DFT results

When a native C interstitial paired with vanadium at the Si position in 4H-SiC (4H polytype, charge +1, spin 1, on the quasi-cubic site of Si, about C3v symmetry, nucleus: Si with 4 C at 1.85 to 1.96 Å and 1 V at 2.58 Å, 2.58 Å from the atom with the most spin, mean of 3 alike) is calculated with HSE06 (remark: the ground state is unsure; the isotropic part lacks core polarization), the principal ²⁹Si hyperfine value (smallest in size) is -8.55 MHz, the principal ²⁹Si hyperfine value (middle in size) is -8.91 MHz and the principal ²⁹Si hyperfine value (largest in size) is -13.3 MHz.

We ran HISS on interstitial O near the interface of amorphous ZrO2 on amorphous Al2O3 (4.3 Å into the amorphous ZrO2 from interface 1, bonded to 1 O + 2 Zr at charge +2, bonded to 3 Zr at charge -2) (remark: one site in one model; its depth differs with its charge; the same calculation in HSE06 missed its lab check) and found that its transition level above valence band of amorphous ZrO2 (0/-2) is 2.63 eV.

When an O atom (neighbours Ga at 1.85 Å (which has 4 O), Ga at 1.86 Å (4 O), In at 2.18 Å (6 O)) in non-crystalline In-Ga oxide of metal composition In:Ga = 1:5 (non-defective cell, melt-quench realization 6, spectrum broadened by 1 eV, photon energies calibrated using the experimental ZnO peak) is calculated with LAK with a full core hole on r2SCAN geometries (remark: such values missed their lab check; a learned potential made the glass), the onset of the O K-edge absorption (where the cross-section reaches 0.25 Mb) is 532.32 eV, the centroid of the O K-edge absorption (over 528 to 548 eV) is 538.47 eV, the peak energy of the O K-edge absorption (1st of 3 peaks) is 534.1 eV, the peak energy of the O K-edge absorption (2nd of 3 peaks) is 536.5 eV and the peak energy of the O K-edge absorption (3rd of 3 peaks) is 544.7 eV.

We ran r2SCAN on Pb at the Ga position in ordered Ga0.875Al0.125As in F-43m (ordered alloy, Wyckoff position 4a, coordinated by 4 As at an average distance of 2.46 Å) and found that its Bader charge of the Pb atom (defect charge +1) is 0.60 e and its Bader charge of the Pb atom (defect charge 0) is 0.58 e.

When P on Si's site next to a vacancy of Si in alpha-quartz SiO2 in P3221 (net spin 1 μB at charge 0 and 0 μB at charge -1, in a metastable form at charge -1) is calculated with r2SCAN (remark: such energies were too low in their lab check), the vertical emission energy if radiative (electron capture at charge 0) is 0.93 eV, the vertical photoionization energy (electron release from charge -1) is 5.64 eV, the vertical emission energy if radiative (hole capture at charge -1) is 0.97 eV and the vertical photoionization energy (hole release from charge 0) is 5.67 eV.

We ran r2SCAN on vanadium diffusion by exchange with a vacancy in TaB2 in P6/mmm (occupying the Ta lattice site, associated with a missing Ta atom) and found that its Bader charge of V (in the lowest state) is 1.26 e, its magnetic moment of V (in the lowest state) is 1.20 μB, its relaxation volume (in the lowest state) is -7.0 Å³, its shortest V-B distance (in the lowest state) is 2.40 Å and its shortest V-Ta distance (in the lowest state) is 3.09 Å.

We ran DD-r2SCAN on the O-N pair (O_i–N_i) in diamond cubic Si (total spin moment of 0 μB in the +1 charge state and 1 μB in the 0 charge state) (remark: one charge is never the lowest (negative U); one vibration describes it poorly; from an extrapolated curve; such values missed their lab check) and found that its Huang Rhys factor (charge 0, from the geometry of charge +1) is 16.

When Ag at the Hf position in ordered Hf0.5Zr0.5O2 in Pc (polar orthorhombic phase, Hf and Zr in alternate (001) planes, charge +1, spin 1, about C1 symmetry, nucleus: O with 1 Ag at 2.06 Å, 1 Hf at 2.20 Å and 2 Zr at 2.20 to 2.34 Å, 2.52 Å from the atom with the most spin) is calculated with HSE06 (remark: a lower, rearranged state exists), the principal ¹⁷O hyperfine value (smallest in size) is -3.42 MHz, the principal ¹⁷O hyperfine value (middle in size) is -7.87 MHz, the principal ¹⁷O hyperfine value (largest in size) is -22.3 MHz and the core-polarization part of the isotropic ¹⁷O hyperfine coupling is 6.32 MHz.

We ran HSE06 on the O-vacancy pair (O_i–V_Si) in zinc-blende Si0.5Ge0.5 in F-43m (ordered alloy, total magnetic moment 0 μB for q = 0 and 1 μB for q = -1) (remark: the same atoms are lower as another defect; such energies were too low in their lab check) and found that its vertical emission energy if radiative (electron capture at charge 0) is 0.44 eV, its vertical photoionization energy (electron release from charge -1) is 0.70 eV, its vertical emission energy if radiative (hole capture at charge -1) is 0.39 eV and its vertical photoionization energy (hole release from charge 0) is 0.65 eV.

When scission of the Si-O bond of SiF3-OSi(CH3)3 by water in aqueous medium, with SiF3-OSi(CH3)3 a cluster model of a silylated oxide or low-k film (3 additional explicit water molecules, pure water, associative mechanism) is calculated with LC-ωPBE-D3(BJ)/SMD//B3LYP-D4 (remark: this method missed its lab check; no saddle was found, so a constrained structure stands in for it), the Gibbs energy of the first transition state relative to the separated reactants (Si-O forms, 25 °C) is 33.3 kJ/mol.

When a Si atom (in H6NSi2; bonded to 3 H and N; one of 2 alike) of the adsorbed product of the step SiH3(NSi2H6) → SiH3* + NSi2H6* on clean TiN(100) surface (adsorbed at an areal density of 0.86/nm²) is calculated with r2SCAN+rVV10 (remark: the program warned about the relaxation's electronic state; the product may have lower forms), the shortest bond length Si-H is 1.49 Å, the longest bond length Si-H is 1.52 Å, the bond length Si-N is 1.71 Å and the height above the adsorbate-free surface's top heavy atom is 2.7 Å.

We ran PBEsol on HSE06 geometries on the N-Mg pair (N_O–Mg_Zr) in baddeleyite (ZrO2) (charge 0, spin 1/2, on the O site with 3 Zr at a mean 2.09 Å, about C1 symmetry, nucleus: Zr with 7 O at 2.06 to 2.28 Å, 3.02 Å from the atom with the most spin) and found that its quadrupole coupling eQVzz/h of ⁹¹Zr is 34.0 MHz and its net spin on the atom (in its Voronoi cell) is 0.010 electrons.

We ran DD-PBE0 on HSE06 geometries on the Ca-As pair (Ca_Ga–As_N) in wurtzite GaN in P63mc (charge 0, spin 1/2, about C3v symmetry, nucleus: Ga with 4 N at 1.94 to 1.95 Å, 4.52 Å from the atom with the most spin, mean of 6 alike) and found that its quadrupole coupling eQVzz/h of ⁶⁹Ga is 3.34 MHz and its net spin on the atom (in its Voronoi cell) is 0.002 electrons.

We ran r2SCAN on HSE06 geometries on Ni on Ti's site in anatase TiO2 in I41/amd (charge -2, spin 1, about D2d symmetry, nucleus: Ti with 6 O at 1.86 to 2.03 Å, 2.99 Å from the atom with the most spin, mean of 4 alike) (remark: not checked against measurements) and found that its quadrupole coupling eQVzz/h of ⁴⁷Ti is -8.09 MHz.

When the aqueous oxidation of the Ga-P bond of Ga(OH)2(H2O)-PH2 (a cluster model of GaP) by H2O2 (6 further explicit waters, etchant at 1 mol/L, multistep oxidation) is calculated with r2SCAN-D4/SMD//B3LYP-D4 (remark: this method missed its lab check; includes the metal's uptake of water; the metal may hold too few waters), the Gibbs energy of the product complex relative to the separated reactants (25 °C) is -368.7 kJ/mol.

When an O atom (bonded to 2 Ga and 1 Zn; 2.46 Å from the defect) at interstitial H (charge +1; as a hydroxyl; nearest metals Zn at 2.4 Å, Zn at 2.4 Å, Zn at 2.4 Å, Zn at 2.7 Å and Ga at 2.7 Å) in non-crystalline Ga-Zn oxide of metal composition Ga:Zn = 1:1 is calculated with r2SCAN (remark: not checked against measurements; a learned potential made the glass; without the cell's charged background, about 0.2 eV higher per unit of positive charge; with the core hole its sign may differ), the initial-state O 1s binding-energy shift (relative to its element's mean in the defect-free film) is -0.42 eV and the initial-state O 1s binding-energy shift (relative to the same atom without the defect) is 0.04 eV.